{"formula": "La6Ru2Pd", "sg": "C2/m", "xc": "r²SCAN", "CIELAB lightness": 77, "CIELAB a*": -2, "b*": 1, "chroma (C*_ab)": 2}